Simulation summary

DFT-PBE gives BaPt2S3 (P41212) (-0.8% biaxial strain in the (001) plane) a strain energy of 1.011 meV/atom and a mean in-plane normal stress in the tension-positive convention of -0.724 GPa.
DFT-PBE predicts that CdO (Fm-3m) (+1.6% uniaxial strain along [110], other dimensions held) has a strain energy of 1.782 meV/atom and a uniaxial stress σ (positive in tension) of 2.833 GPa.
MACE-MPA-0 (machine-learned potential) gives Li2TaNbO6 (R-3) (+0.8% biaxial strain in the (0001) plane) a strain energy of 1.084 meV/atom and a mean in-plane normal stress in the tension-positive convention of 1.951 GPa.
Tersoff (force field) predicts that ordered Ge0.875Si0.125 (Amm2) (sheared by +2.25% between the [001] and [100] axes) has a strain energy of 2.375 meV/atom and a shear stress of 1.516 GPa.
DFT-PBE gives a two-dimensional crystal of Re3Te2Se2Br (isotropic in-plane strain of +1.5%) a strain energy of 2.584 meV/atom and a mean in-plane 2D stress (positive = tensile) of 1.119 N/m.
DFT-PBEsol predicts that eulytine (Bi4Si3O12) (+1.6% uniaxial deformation along [001]) has a strain energy of 1.283 meV/atom and a uniaxial stress σ (positive in tension) of 2.052 GPa.
GFN1-xTB (tight binding) predicts that ordered Sn0.125Si0.375Ge0.5 (P3m1) ((0001) biaxial strain, ε∥ = +3.6%, ε⊥ = 0) has a strain energy of 28.26 meV/atom and a mean in-plane normal stress in the tension-positive convention of 4.573 GPa.
PET-OMAD-S (machine-learned potential) predicts that Co3ZnSi5 (P3m1) (under biaxial strain of +1.2% in the (0001) plane) has a strain energy of 3.283 meV/atom and a mean in-plane normal stress in the tension-positive convention of 3.317 GPa.
MACE-MPA-0 (machine-learned potential) predicts that LaGdO3 (P3m1) (under biaxial strain of -1% in the (0001) plane) has a strain energy of 2.349 meV/atom and a mean in-plane normal stress in the tension-positive convention of -2.461 GPa.
PET-OMat-S (machine-learned potential) predicts that Zr6GaSn (P-6m2) ((0001) biaxial strain, ε∥ = -3%, ε⊥ = 0) has a strain energy of 31.29 meV/atom and a mean in-plane normal stress in the tension-positive convention of -8.110 GPa.
DFT-PBEsol predicts that Rb4NCl (C2/m) (-3.6% biaxial strain in the (001) plane) has a strain energy of 3.954 meV/atom and a mean in-plane normal stress in the tension-positive convention of -0.389 GPa.
PET-OMAD-S (machine-learned potential) gives a two-dimensional crystal of TiSTe (isotropic in-plane strain of +3%) a strain energy of 14.94 meV/atom and a mean in-plane 2D stress (positive = tensile) of 2.073 N/m.